Simulation summary

According to r²SCAN, ordered Mg0.75Zn0.25S0.25Te0.75 (space group R3m) has a mean atomic volume of 29.4 Å³/atom. According to rVV10, FePd2Zn (space group I4/mmm) (spins 90° spiral) has a net spin moment of 0.00 μB per atom.